Computed values

Cs₂LiNbSe₄ [C2, No. 5] was studied in HSEsol, where its mean atomic volume equals 34 Å^3/atom.